First-principles data

compound; system; method; remark; result
bare Ni(111) surface; ordered monolayer of the thiol C6H6S (R-SH → RS* + ½ H2, R = phenyl), Γ = 3.21 molecules nm⁻², 1/cell; rev-vdW-DF2; "not checked against measurements; a ring has leant over, and binds through its carbons"; "grafting energy per molecule from the vapour onto the ungrafted surface (favourable when negative) -2.08 eV; grafting energy per unit area from the vapour onto the ungrafted surface (negative = favourable) -6.7 eV/nm²"
bare wurtzite ZnO(10-10); ordered monolayer of the phosphonic acid C11H25O4P (R-PO(OH)2 → RPO3H* + H*, R = 11-hydroxyundecyl, H* on a surface anion), 3.98 molecules per nm², 2 per cell; rev-vdW-DF2; "not checked against measurements; a proton has passed between the heads, so the equation gives their average form"; "grafting energy per molecule from the vapour onto the ungrafted surface (favourable when negative) -3.79 eV; grafting energy per unit area from the vapour onto the ungrafted surface (negative = favourable) -15.1 eV/nm²"
bare Pt(111) surface; ordered monolayer of the phosphonic acid C11H23O3P (R-PO(OH)2 → RPO3H* + ½ H2, R = undec-10-enyl), Γ = 5 molecules nm⁻², 1/cell; r²SCAN+rVV10 on rev-vdW-DF2 geometries; "not checked against measurements; includes a rearrangement of the surface"; grafting energy per molecule from the vapour onto the ungrafted surface (favourable when negative) -1.87 eV
bare RuAl(110); ordered monolayer of the phosphonic acid C2H7O3P (R-PO(OH)2 → RPO3H* + ½ H2, R = ethyl), 3.99 molecules per nm², 1 per cell; r²SCAN+rVV10 on rev-vdW-DF2 geometries; "not checked against measurements; r2SCAN+rVV10's magnetism here may be an artefact"; "grafting energy per molecule from the vapour onto the ungrafted surface (favourable when negative) -2.20 eV; bare-surface work function Φ0 4.81 eV"